Q: What does hybrid DFT (HSE06) give for the (10-11) surface of IrRh2In4 (R-3m, No. 166) (11.5 Å film)?
A: The DOS within ~0.2 eV of EF is 0.472 states/eV per atom.